Computed values

C12H10Cl2ZnN2O4 in P-1 / evGW0@r2SCAN / calculated minimum vertical band gap: 6.008 eV